| crystal | symmetry | case | theory | remark | result |
|---|---|---|---|---|---|
| conversion of adsorbed Al(CH3)2 and adsorbed ScI3 into adsorbed Al(CH3)2I and adsorbed ScI2 on Al/Sc-terminated Al3Sc(111) | - | - | optB88-vdW//rev-vdW-DF2 | the same calculation in rev-vdW-DF2 missed its lab check; the saddle is only one stage's, and another may be higher; the barrier may be too low, as DFT didn't follow the whole path; DFT didn't follow the whole path; the top lies below the separated reactants or products | transition-state energy relative to the separately adsorbed reactants 0.55 eV |
| exchange reaction SnCl4(g) + AlH(CH3)2(g) → SnHCl3(g) + Al(CH3)2Cl(g) | - | - | CCSD(T)//ωB97X-D3(BJ) | not checked against measurements | molar reaction enthalpy ΔrH at T = 298 K -101.7 kJ/mol |
| H/Si(001)-(2×1) with unrebonded SB-type steps | - | reaction Ge2H6(g) + H* → GeH3* + GeH4(g) (exchange with a surface group; the molecule's Ge atom gives one of its own H atoms to the leaving group, and takes the surface's) at a surface Si atom at a step's edge, 4.73 nm² cell | r²SCAN+rVV10 | not checked against measurements | reactant adsorption energy (negative if bound) -0.32 eV; energy of reaction between isolated reactants and isolated products 0.00 eV; ΔE_rxn from the separated reactants to the adsorbed products, prior to desorption -0.20 eV; energy of desorption of the gaseous product 0.20 eV |
| anatase TiO2 | No. 141 | Mn substituting for Ti, in its lowest form at each charge | HSE06 | the supercell may bias an open shell's anisotropy; not checked against measurements | slope of defect formation energy vs. (001) biaxial tensile strain, charge state -2, Fermi level at VBM -180 meV/%; ∂E_form/∂ε for [100] uniaxial loading with free lateral relaxation, tensile strain positive, charge -2, Fermi energy at the VBM -71 meV/% |
| diamond(111), with one H on each top C atom | - | reaction C-H* + HfCl4 → C-HfCl3* + HCl (ligand exchange on a hydrogen-ended surface), 0.88 nm² cell | HSE06-D3(BJ)//r²SCAN+rVV10 with a ωB97M-V cluster correction | not checked against measurements | reactant adsorption energy (negative if bound) -0.48 eV; energy of reaction between isolated reactants and isolated products 2.19 eV; ΔE_rxn from the separated reactants to the adsorbed products, prior to desorption 1.95 eV; energy of desorption of the gaseous product 0.24 eV |
| phosphosilicate glass (PSG) with P:Si = 1:8 (Si32P4O74 model) | - | reaction P-O + H2 → P-H + H-O of one molecule with one P-O bond, at one 1.55 Å bond picked as typical, with the attacked P bonded to 4 O, and the leaving O to 1 P and 1 Si at an angle of 145° to the bond | rev-vdW-DF2 on r²SCAN+rVV10 geometries | not checked against measurements; the glass is a bond-switching model | E(pre-reaction complex) − E(empty glass) − E(free molecule) 0.21 eV |
| free-standing (101) slab of nonpolar orthorhombic (Pbcn) HfO2 with 7 cation layers | - | indexed on a 4.9 × 5.7 × 5.2 Å cell, bare | r²SCAN+rVV10 | not checked against measurements | mean bond length in cation plane 7 from the higher-E_vac surface 2.043 Å |
| gas-phase dissociative ionization e⁻ + ZrF4(NCMe) → ZrF3(NCMe)⁺ + F + 2 e⁻ | - | NCMe: acetonitrile | PBE0-D3(BJ)//ωB97X-D3(BJ) | not checked against measurements | reaction threshold energy from thermochemistry at 0 K 12.10 eV |
| α-cristobalite SiO2(101) with 4.9 Q3 silanols (single Si-OH) per nm² | - | reaction O-GaEt2* + H2O → O-GaEt(OH)* + C2H6 (co-reactant's ligand exchange; following O-H* + GaEt3 → O-GaEt2* + C2H6; the grafted Ga is bonded to one O and one OH of the surface), 1.63 nm² cell | r²SCAN+rVV10 | this method missed its lab check on barriers | activation barrier relative to the adsorbed state 1.14 eV; apparent barrier referenced to separated reactants 0.22 eV; reverse barrier from the adsorbed products 1.12 eV |
| F located at the Σ5 (001) twist grain boundary of bcc Mo | - | most stable interstitial site, one solute atom per 0.99 nm² | r2SCAN | this method missed its lab check | energy of the segregated solute minus that of the solute on a substitutional site in bulk Mo -2.46 eV |
| Al(EtCp)I2 adsorbed on Al/Co-terminated CoAl(110) | - | - | rev-vdW-DF2 | a bond is so stretched that an adsorbate may be little more than its pieces; some starts fell apart, so it may be short-lived | vibrational zero-point energy change accompanying adsorption -0.08 eV; Bader charge on the adsorbate (net) -0.73 e; Δφ on adsorption at 1.6 nm² per adsorbate -0.39 eV; top harmonic vibrational frequency of the adsorbed species 3048 cm^-1 |
| F–H bond cleavage in adsorbed HF, leaving F* and H*, on Al3Ti(110) with Al termination | - | - | harmonic transition-state theory on r²SCAN+rVV10//rev-vdW-DF2 | the same calculation in rev-vdW-DF2 missed its lab check on barriers | decadic logarithm of the forward rate coefficient in s⁻¹ at 200 °C 10.9; decadic logarithm of the forward rate coefficient in s⁻¹ at 300 °C 11.0; decadic logarithm of the forward rate coefficient in s⁻¹ at 400 °C 11.0; common logarithm of the rate constant of the back reaction in s⁻¹ per site, at 300 °C and unit coverages -0.5; log10 of the reaction probability per gas-surface collision at 300 °C -0.4 |
| a parallel bilayer of MoSe2 in AbA BcB stacking | - | sites lettered from the bottom, anions in capitals, doped by two symmetric gates, carriers at 300 K, atoms held fixed | rev-vdW-DF2 with spin-orbit coupling | not checked against measurements | fraction of carriers in layer 1 from the bottom at a hole density of 3×10¹³ cm⁻² 0.46; fraction of carriers in layer 2 from the bottom at a hole density of 3×10¹³ cm⁻² 0.54; fraction of carriers in layer 1 from the bottom at a hole density of 1×10¹³ cm⁻² 0.46; fraction of carriers in layer 2 from the bottom at a hole density of 1×10¹³ cm⁻² 0.54; fraction of carriers in layer 1 from the bottom at a hole density of 0.3×10¹³ cm⁻² 0.46; fraction of carriers in layer 2 from the bottom at a hole density of 0.3×10¹³ cm⁻² 0.54 |
| reaction Ni(acac)* → Ni(CH3C(O)CHC(CH2)O)* + H* on Ni(111) | - | acac: acetylacetonate | harmonic transition-state theory on optB88-vdW//rev-vdW-DF2 | the same calculation in rev-vdW-DF2 missed its lab check on barriers | decadic logarithm of the forward rate coefficient in s⁻¹ at 200 °C 7.3; decadic logarithm of the forward rate coefficient in s⁻¹ at 300 °C 8.1; decadic logarithm of the forward rate coefficient in s⁻¹ at 400 °C 8.7; common logarithm of the rate constant of the back reaction in s⁻¹ per site, at 300 °C and unit coverages 6.7 |
| additional F atom in a-Ta2N | - | mean over cells, most stable site half filled in equilibrium with ideal F2 gas | r2SCAN | not checked against measurements; a cell of the glass isn't fully settled; a most stable site has a host atom moved to another place, and a lower one may have been missed; a learned potential made the glass | lg(p_gas/bar) at 25 °C -124.4; lg(p_gas/bar) at 100 °C -97.7; lg(p_gas/bar) at 400 °C -50.5 |
| pristine Ru(0001) | - | reaction Ru(tmm)(CO)3 → Ru(tmm)(CO)2* + CO* (Ru(tmm)(CO)3 = tricarbonyl(trimethylenemethane)ruthenium) at a full inhibitor layer of thiophene (bound by thiophene → C4H4S*; 2.5 per nm²), 1.57 nm² cell | rev-vdW-DF2//r²SCAN+rVV10 | not checked against measurements | ΔE, separated reactants → adsorbed products -1.35 eV |